First-principles data

crystal; system; method; remark; result
MgAl2O4 glass; reaction Mg-O + H2O → Mg-OH + H-O of one molecule with one Mg-O bond, a single bond of length 1.97 Å selected for low TS energy, target Mg bound to 5 O, departing O bound to 1 Al plus 2 Mg at 94° and 137° from the bond; r²SCAN+rVV10; "this method missed its lab check on reaction energies; a learned potential made the glass; other bonds change too; the search is unsure in glasses with a metal; the molecule falls apart with no barrier; the attacked bond doesn't fully break"; "Gibbs free energy of reaction at 25 °C with each gas at 1 bar -0.05 eV; Gibbs free energy of reaction at 400 °C with each gas at 1 bar 0.59 eV; Gibbs free energy of reaction at 900 °C with each gas at 1 bar 1.40 eV"
Zr2Al2O7 glass; reaction Zr-O + HF → Zr-F + H-O of one molecule with one Zr-O bond, a single bond of length 2.12 Å selected for low TS energy, target Zr bound to 6 O, departing O bound to 2 Al plus 1 Zr at 108° and 130° from the bond; r²SCAN+rVV10; "this method missed its lab check on reaction energies; a learned potential made the glass; other bonds change too; the search is unsure in glasses with a metal; the molecule falls apart with no barrier; the attacked bond doesn't fully break"; "Gibbs free energy of reaction at 25 °C with each gas at 1 bar -0.49 eV; Gibbs free energy of reaction at 400 °C with each gas at 1 bar 0.11 eV; Gibbs free energy of reaction at 900 °C with each gas at 1 bar 0.89 eV"
Si30C10O55H30 supercell representing OSG (SiCOH) with 1 terminal methyl per 3 Si; reaction Si-O + H2O → Si-OH + H-O of one molecule with one Si-O bond, one bond chosen as representative, 1.6 Å long, coordination 4 O at the attacked Si and 2 Si at the leaving O, angle at that O 164°; r²SCAN+rVV10; "this method missed its lab check on reaction energies; the glass is a bond-switching model"; "Gibbs free energy of reaction at 25 °C with each gas at 1 bar 0.94 eV; Gibbs free energy of reaction at 400 °C with each gas at 1 bar 1.56 eV; Gibbs free energy of reaction at 900 °C with each gas at 1 bar 2.35 eV"
amorphous SiOCN with 11% H (modelled as Si40O40N18C10H14); reaction Si-N + HCl → Si-Cl + H-N of one molecule with one Si-N bond, at one 1.75 Å bond picked for a low product, with the attacked Si bonded to 2 O and 2 N, and the leaving N to 3 Si at angles of 125° and 126° to the bond; r²SCAN+rVV10; "this method missed its lab check on reaction energies; the glass is a bond-switching model"; "Gibbs free energy of reaction at 25 °C with each gas at 1 bar -0.54 eV; Gibbs free energy of reaction at 400 °C with each gas at 1 bar 0.03 eV; Gibbs free energy of reaction at 900 °C with each gas at 1 bar 0.78 eV"
hydrogenated amorphous silicon carbonitride (SiCN:H) with 39% H (modelled as Si36N22C28H54); reaction Si-C + H2 → Si-H + H-C of one molecule with one Si-C bond, at one 1.89 Å bond picked for a low product, with the attacked Si bonded to 1 H, 1 N and 2 C, and the leaving C to 1 H and 3 Si at angles of 90°, 110° and 146° to the bond; r²SCAN+rVV10; "this method missed its lab check on reaction energies; the glass is a bond-switching model"; "Gibbs free energy of reaction at 25 °C with each gas at 1 bar -0.58 eV; Gibbs free energy of reaction at 400 °C with each gas at 1 bar -0.09 eV; Gibbs free energy of reaction at 900 °C with each gas at 1 bar 0.57 eV"
amorphous MgSiO3; reaction Mg-O + HF → Mg-F + H-O of one molecule with one Mg-O bond, at one 1.86 Å bond picked for a low transition state, with the attacked Mg bonded to 5 O, and the leaving O to 1 Si and 1 Mg at an angle of 148° to the bond; r²SCAN+rVV10; "this method missed its lab check on reaction energies; a learned potential made the glass; the search is unsure in glasses with a metal; the molecule falls apart with no barrier; the attacked bond doesn't fully break"; "Gibbs free energy of reaction at 25 °C with each gas at 1 bar -0.43 eV; Gibbs free energy of reaction at 400 °C with each gas at 1 bar 0.14 eV; Gibbs free energy of reaction at 900 °C with each gas at 1 bar 0.87 eV"
Ta2O5 glass; reaction Ta-O + HF → Ta-F + H-O of one molecule with one Ta-O bond, for one 2.06 Å Ta–O bond chosen for its low-energy transition state, attacked Ta coordinated by 5 O, leaving O by 2 Ta, Ta–O–Ta angle 139°; r²SCAN+rVV10; "this method missed its lab check on reaction energies; a learned potential made the glass; other bonds change too; the search is unsure in glasses with a metal; the attacked bond doesn't fully break"; "Gibbs free energy of reaction at 25 °C with each gas at 1 bar -0.39 eV; Gibbs free energy of reaction at 400 °C with each gas at 1 bar 0.18 eV; Gibbs free energy of reaction at 900 °C with each gas at 1 bar 0.91 eV"
porous OSG (SiCOH) with CH3/Si = 2/3 (Si27C18O45H54 cell); reaction Si-CH3 + H2O → Si-OH + CH4 of one molecule with one Si-CH3 bond, for one representative 1.84 Å Si–C bond, attacked Si coordinated by 3 O and 1 C, leaving C by 3 H and 1 Si, at 110°, 111° and 111° to the breaking bond; r²SCAN+rVV10; "this method missed its lab check on reaction energies; the glass is a bond-switching model"; "reaction Gibbs energy including by-product desorption to the gas phase at 25 °C and 1 bar of each gas -1.10 eV; reaction Gibbs energy including by-product desorption to the gas phase at 400 °C and 1 bar of each gas -1.06 eV; reaction Gibbs energy including by-product desorption to the gas phase at 900 °C and 1 bar of each gas -0.99 eV"
La2Si2O7 glass; reaction La-O + H2O → La-OH + H-O of one molecule with one La-O bond, a single bond of length 2.75 Å selected for low TS energy, target La bound to 8 O, departing O bound to 1 Si plus 2 La at 92° and 98° from the bond; r²SCAN+rVV10; "this method missed its lab check on reaction energies; a learned potential made the glass; other bonds change too; the search is unsure in glasses with a metal; the attacked bond doesn't fully break; the product is barely a minimum"; "Gibbs free energy of reaction at 25 °C with each gas at 1 bar -0.29 eV; Gibbs free energy of reaction at 400 °C with each gas at 1 bar 0.34 eV; Gibbs free energy of reaction at 900 °C with each gas at 1 bar 1.14 eV"
borophosphosilicate glass with three B and two P to 14 Si (modelled as Si28B6P4O75); reaction P=O + H2O → P(OH)-OH of one molecule with one P=O bond, at one 1.45 Å bond picked for a low transition state, with the attacked P bonded to 4 O, and the double bond's O to 1 P; r²SCAN+rVV10; "this method missed its lab check on reaction energies; the glass is a bond-switching model"; "Gibbs free energy of reaction at 25 °C with each gas at 1 bar 0.88 eV; Gibbs free energy of reaction at 400 °C with each gas at 1 bar 1.52 eV; Gibbs free energy of reaction at 900 °C with each gas at 1 bar 2.35 eV"
H12Si108 model of a-Si:H with 10% H; reaction Si-Si + HF → Si-F + H-Si of one molecule with one Si-Si bond, at one 2.43 Å bond picked for a low product, with the attacked Si bonded to 4 Si, and the leaving Si to 4 Si at angles of 62°, 91° and 119° to the bond; r²SCAN+rVV10; "this method missed its lab check on reaction energies; a learned potential made the glass; some cells of the glass have a lower form"; "Gibbs free energy of reaction at 25 °C with each gas at 1 bar -1.86 eV; Gibbs free energy of reaction at 400 °C with each gas at 1 bar -1.28 eV; Gibbs free energy of reaction at 900 °C with each gas at 1 bar -0.55 eV"
Hf2Si2O5N2 glass; reaction Hf-O + H2O → Hf-OH + H-O of one molecule with one Hf-O bond, for one 1.96 Å Hf–O bond selected for low product energy, attacked Hf coordinated by 6 O, leaving O by 2 Hf, Hf–O–Hf angle 147°; r²SCAN+rVV10; "this method missed its lab check on reaction energies; a learned potential made the glass; other bonds change too; the search is unsure in glasses with a metal; the attacked bond doesn't fully break"; "Gibbs free energy of reaction at 25 °C with each gas at 1 bar -1.91 eV; Gibbs free energy of reaction at 400 °C with each gas at 1 bar -1.27 eV; Gibbs free energy of reaction at 900 °C with each gas at 1 bar -0.46 eV"
amorphous SiO2 with one OH group per six Si atoms (Si36O75H6 model); reaction Si-O + HCl → Si-Cl + H-O of one molecule with one Si-O bond, one bond chosen as representative, 1.6 Å long, coordination 4 O at the attacked Si and 2 Si at the leaving O, angle at that O 150°; r²SCAN+rVV10; "this method missed its lab check on reaction energies; the glass is a bond-switching model"; "Gibbs free energy of reaction at 25 °C with each gas at 1 bar 1.03 eV; Gibbs free energy of reaction at 400 °C with each gas at 1 bar 1.60 eV; Gibbs free energy of reaction at 900 °C with each gas at 1 bar 2.32 eV"
CH2-bridged OSG (SiCOH) with CH2 at 25% of the bridging sites (modeled as Si32C16O48H32); reaction Si-C + NH3 → Si-NH2 + H-C of one molecule with one Si-C bond, for one representative 1.87 Å Si–C bond, attacked Si coordinated by 2 O and 2 C, leaving C by 2 H and 2 Si, at 108°, 108° and 120° to the breaking bond; r²SCAN+rVV10; "this method missed its lab check on reaction energies; the glass is a bond-switching model"; "Gibbs free energy of reaction at 25 °C with each gas at 1 bar 0.88 eV; Gibbs free energy of reaction at 400 °C with each gas at 1 bar 1.45 eV; Gibbs free energy of reaction at 900 °C with each gas at 1 bar 2.16 eV"
HfSiO4 glass; reaction Hf-O + H2O → Hf-OH + H-O of one molecule with one Hf-O bond, single typical site: bond length 2.07 Å, Hf under attack with 6 O neighbors, departing O with 3 Hf neighbors and angles to the bond of 98° and 138°; r²SCAN+rVV10; "this method missed its lab check on reaction energies; a learned potential made the glass; other bonds change too; the search is unsure in glasses with a metal; the attacked bond doesn't fully break"; "Gibbs free energy of reaction at 25 °C with each gas at 1 bar 0.28 eV; Gibbs free energy of reaction at 400 °C with each gas at 1 bar 0.89 eV; Gibbs free energy of reaction at 900 °C with each gas at 1 bar 1.66 eV"
Si40C44H60 model of a-SiC:H at 42 at% H; reaction Si-CH3 + HCl → Si-Cl + CH4 of one molecule with one Si-CH3 bond, at one 1.89 Å bond picked as typical, with the attacked Si bonded to 3 C and 1 Si, and the leaving C to 3 H and 1 Si at angles of 107°, 107° and 119° to the bond; r²SCAN+rVV10; "this method missed its lab check on reaction energies; the glass is a bond-switching model"; "reaction Gibbs energy including by-product desorption to the gas phase at 25 °C and 1 bar of each gas -1.22 eV; reaction Gibbs energy including by-product desorption to the gas phase at 400 °C and 1 bar of each gas -1.20 eV; reaction Gibbs energy including by-product desorption to the gas phase at 900 °C and 1 bar of each gas -1.15 eV"
a-SiO2 with a low mass density; reaction Si-O + HF → Si-F + H-O of one molecule with one Si-O bond, for one 1.62 Å Si–O bond chosen for its low-energy transition state, attacked Si coordinated by 4 O, leaving O by 2 Si, Si–O–Si angle 129°; r²SCAN+rVV10; "this method missed its lab check on reaction energies; the glass is a bond-switching model; the attacked bond doesn't fully break"; "Gibbs free energy of reaction at 25 °C with each gas at 1 bar 0.43 eV; Gibbs free energy of reaction at 400 °C with each gas at 1 bar 1.00 eV; Gibbs free energy of reaction at 900 °C with each gas at 1 bar 1.74 eV"
InGaZnO4 glass; reaction Ga-O + HF → Ga-F + H-O of one molecule with one Ga-O bond, at one 1.91 Å bond between the attacked Ga (bonded to 5 O) and the leaving O (bonded to 2 Ga and 1 In, at 104° and 105° to the bond), selected for its low transition state; r²SCAN+rVV10; "this method missed its lab check on reaction energies; a learned potential made the glass; other bonds change too; the search is unsure in glasses with a metal; the molecule falls apart with no barrier"; "Gibbs free energy of reaction at 25 °C with each gas at 1 bar -0.70 eV; Gibbs free energy of reaction at 400 °C with each gas at 1 bar -0.12 eV; Gibbs free energy of reaction at 900 °C with each gas at 1 bar 0.63 eV"
amorphous Ta3N5; reaction Ta-N + H2O → Ta-OH + H-N of one molecule with one Ta-N bond, at one 1.93 Å bond picked for a low transition state and for a low product, with the attacked Ta bonded to 6 N, and the leaving N to 2 Ta at an angle of 145° to the bond; r²SCAN+rVV10; "this method missed its lab check on reaction energies; a learned potential made the glass; other bonds change too; the search is unsure in glasses with a metal; the attacked bond doesn't fully break"; "Gibbs free energy of reaction at 25 °C with each gas at 1 bar -1.03 eV; Gibbs free energy of reaction at 400 °C with each gas at 1 bar -0.39 eV; Gibbs free energy of reaction at 900 °C with each gas at 1 bar 0.41 eV"
amorphous carbon-doped silicon oxide (SiCOH) with a methyl/Si molar ratio of unity (represented by Si22C22O33H66); reaction Si-O + HF → Si-F + H-O of one molecule with one Si-O bond, at a typical Si–O–Si linkage of 150°, breaking bond 1.62 Å, target Si bonded to 3 O and 1 C, leaving O to 2 Si; r²SCAN+rVV10; "this method missed its lab check on reaction energies; the glass is a bond-switching model"; "Gibbs free energy of reaction at 25 °C with each gas at 1 bar -0.02 eV; Gibbs free energy of reaction at 400 °C with each gas at 1 bar 0.54 eV; Gibbs free energy of reaction at 900 °C with each gas at 1 bar 1.25 eV"
hydrogenated amorphous silicon carbonitride (SiCN:H) with 21% H (modelled as Si46N32C26H28); reaction Si-H + NH3 → Si-NH2 + H2 of one molecule with one Si-H bond, at one 1.49 Å bond picked for a low transition state, with the attacked Si bonded to 1 H and 3 N, and the leaving H to 1 Si; r²SCAN+rVV10; "this method missed its lab check on reaction energies; the glass is a bond-switching model; this glass's gap and easiest reactions may be those of defects"; "reaction Gibbs energy including by-product desorption to the gas phase at 25 °C and 1 bar of each gas -0.91 eV; reaction Gibbs energy including by-product desorption to the gas phase at 400 °C and 1 bar of each gas -0.81 eV; reaction Gibbs energy including by-product desorption to the gas phase at 900 °C and 1 bar of each gas -0.73 eV"
Si2N2O glass; reaction Si-N + HF → Si-F + H-N of one molecule with one Si-N bond, at one Si–N bond (1.73 Å) chosen for its low-lying transition state, where the attacked Si has 3 O and 1 N neighbors and the leaving N has 3 Si, at 116° and 123° to the bond; r²SCAN+rVV10; "this method missed its lab check on reaction energies; a learned potential made the glass; the attacked bond doesn't fully break"; "Gibbs free energy of reaction at 25 °C with each gas at 1 bar 0.03 eV; Gibbs free energy of reaction at 400 °C with each gas at 1 bar 0.63 eV; Gibbs free energy of reaction at 900 °C with each gas at 1 bar 1.41 eV"
ZrO2 glass; reaction Zr-O + H2O → Zr-OH + H-O of one molecule with one Zr-O bond, for one 1.96 Å Zr–O bond selected for low product energy, attacked Zr coordinated by 6 O, leaving O by 2 Zr, Zr–O–Zr angle 146°; r²SCAN+rVV10; "this method missed its lab check on reaction energies; a learned potential made the glass; other bonds change too; the search is unsure in glasses with a metal; the attacked bond doesn't fully break"; "Gibbs free energy of reaction at 25 °C with each gas at 1 bar -0.68 eV; Gibbs free energy of reaction at 400 °C with each gas at 1 bar -0.01 eV; Gibbs free energy of reaction at 900 °C with each gas at 1 bar 0.84 eV"
Si3N4 glass; reaction Si-N + NH3 → Si-NH2 + H-N of one molecule with one Si-N bond, single typical site: bond length 1.74 Å, Si under attack with 4 N neighbors, departing N with 3 Si neighbors and angles to the bond of 109° and 130°; r²SCAN+rVV10; "this method missed its lab check on reaction energies; a learned potential made the glass; other bonds change too; the attacked bond doesn't fully break"; "Gibbs free energy of reaction at 25 °C with each gas at 1 bar 2.20 eV; Gibbs free energy of reaction at 400 °C with each gas at 1 bar 2.88 eV; Gibbs free energy of reaction at 900 °C with each gas at 1 bar 3.75 eV"
LaAlO3 glass; reaction La-O + HF → La-F + H-O of one molecule with one La-O bond, for one 2.53 Å bond chosen for a low-energy transition state, attacked La bonded to 6 O, leaving O bonded to 1 Al and 3 La at 96°, 98° and 174° to that bond; r²SCAN+rVV10; "this method missed its lab check on reaction energies; a learned potential made the glass; other bonds change too; the search is unsure in glasses with a metal; the molecule falls apart with no barrier; the attacked bond doesn't fully break"; "Gibbs free energy of reaction at 25 °C with each gas at 1 bar -1.56 eV; Gibbs free energy of reaction at 400 °C with each gas at 1 bar -0.99 eV; Gibbs free energy of reaction at 900 °C with each gas at 1 bar -0.25 eV"
Al2SiO5 glass; reaction Si-O + HF → Si-F + H-O of one molecule with one Si-O bond, at one 1.72 Å bond between the attacked Si (bonded to 5 O) and the leaving O (bonded to 1 Si and 2 Al, at 98° and 132° to the bond), selected for its low transition state; r²SCAN+rVV10; "this method missed its lab check on reaction energies; a learned potential made the glass; the search is unsure in glasses with a metal; the molecule splits at another bond first"; "Gibbs free energy of reaction at 25 °C with each gas at 1 bar -0.05 eV; Gibbs free energy of reaction at 400 °C with each gas at 1 bar 0.54 eV; Gibbs free energy of reaction at 900 °C with each gas at 1 bar 1.31 eV"
amorphous Al2O3; reaction Al-O + H2 → Al-H + H-O of one molecule with one Al-O bond, at one 1.83 Å bond picked as typical, with the attacked Al bonded to 5 O, and the leaving O to 3 Al at angles of 98° and 107° to the bond; r²SCAN+rVV10; "this method missed its lab check on reaction energies; a learned potential made the glass; other bonds change too; the search is unsure in glasses with a metal"; "Gibbs free energy of reaction at 25 °C with each gas at 1 bar 2.21 eV; Gibbs free energy of reaction at 400 °C with each gas at 1 bar 2.72 eV; Gibbs free energy of reaction at 900 °C with each gas at 1 bar 3.40 eV"
amorphous SiBCN network in which 8% of the atoms are hydrogen (simulation cell Si28B24N54C8H10); reaction Si-N + HF → Si-F + H-N of one molecule with one Si-N bond, single representative site, d(Si–N) = 1.67 Å, attacked Si coordination: 3 N + 1 C, leaving N coordination: 3 Si, ∠Si–N–Si = 124° and 140° to the breaking bond; r²SCAN+rVV10; "this method missed its lab check on reaction energies; the glass is a bond-switching model; other bonds change too; this glass's gap and easiest reactions may be those of defects; the molecule falls apart with no barrier; the attacked bond doesn't fully break"; "Gibbs free energy of reaction at 25 °C with each gas at 1 bar 0.72 eV; Gibbs free energy of reaction at 400 °C with each gas at 1 bar 1.34 eV; Gibbs free energy of reaction at 900 °C with each gas at 1 bar 2.15 eV"
hydrogenated silicon nitride glass (SiN:H, H atomic fraction 20%) represented by Si44N62H26; reaction Si-H + H2S → Si-SH + H2 of one molecule with one Si-H bond, single site chosen for low TS energy, bond length: 1.47 Å, attacked Si coordination: 1 H + 3 N, leaving H coordination: 1 Si; r²SCAN+rVV10; "this method missed its lab check on reaction energies; the glass is a bond-switching model"; "reaction Gibbs energy including by-product desorption to the gas phase at 25 °C and 1 bar of each gas 0.17 eV; reaction Gibbs energy including by-product desorption to the gas phase at 400 °C and 1 bar of each gas 0.31 eV; reaction Gibbs energy including by-product desorption to the gas phase at 900 °C and 1 bar of each gas 0.45 eV"
Al3O3N glass; reaction Al-N + H2O → Al-OH + H-N of one molecule with one Al-N bond, single site chosen for low TS energy, bond length: 1.87 Å, attacked Al coordination: 3 O + 1 N, leaving N coordination: 4 Al, angles to the bond at that N: 87°, 116°, 129°; r²SCAN+rVV10; "this method missed its lab check on reaction energies; a learned potential made the glass; other bonds change too; the search is unsure in glasses with a metal; the attacked bond doesn't fully break"; "Gibbs free energy of reaction at 25 °C with each gas at 1 bar 0.77 eV; Gibbs free energy of reaction at 400 °C with each gas at 1 bar 1.42 eV; Gibbs free energy of reaction at 900 °C with each gas at 1 bar 2.25 eV"
amorphous SrTiO3; reaction Ti-O + H2O → Ti-OH + H-O of one molecule with one Ti-O bond, at one 1.83 Å bond picked as typical, with the attacked Ti bonded to 5 O, and the leaving O to 2 Ti and 2 Sr at angles of 90°, 94° and 129° to the bond; r²SCAN+rVV10; "this method missed its lab check on reaction energies; a learned potential made the glass; other bonds change too; the search is unsure in glasses with a metal; the attacked bond doesn't fully break"; "Gibbs free energy of reaction at 25 °C with each gas at 1 bar 0.30 eV; Gibbs free energy of reaction at 400 °C with each gas at 1 bar 0.94 eV; Gibbs free energy of reaction at 900 °C with each gas at 1 bar 1.76 eV"
FSG dielectric (SiOF) with [F] = 7 at.% (Si36F8O68); reaction Si-O + HCl → Si-Cl + H-O of one molecule with one Si-O bond, one bond chosen as representative, 1.62 Å long, coordination 4 O at the attacked Si and 2 Si at the leaving O, angle at that O 142°; r²SCAN+rVV10; "this method missed its lab check on reaction energies; the glass is a bond-switching model"; "Gibbs free energy of reaction at 25 °C with each gas at 1 bar 1.52 eV; Gibbs free energy of reaction at 400 °C with each gas at 1 bar 2.05 eV; Gibbs free energy of reaction at 900 °C with each gas at 1 bar 2.73 eV"